First-principles data

bare Cu(111) versus methylated amorphous SiO$_2$ (a model of SiOCH), with 2.8 Si-CH$_3$ and 1.4 OH per nm², initial uptake of RuO4 after the inhibitor (dimethylamino)trimethylsilane (100 Pa; a full layer wherever it stays), precursor at 10 Pa by transition-state theory on r2SCAN+rVV10 (no better than guessing on published processes) (remark: this method missed its lab check on sticking probabilities; first steps on ideal surfaces, not a film's selectivity; one patch of a glass that a learned potential made; the slab may have a lower form; this approach missed its lab check on selectivity; uptake on Cu(111) may be too high; uptake on SiOCH is rough) -> log10 of the ratio of the uptake rate on Cu(111) to that on SiOCH at 150 °C 12.6, log10 of the ratio of the uptake rate on Cu(111) to that on SiOCH at 250 °C 11.0, log10 of the ratio of the uptake rate on Cu(111) to that on SiOCH at 350 °C 10.7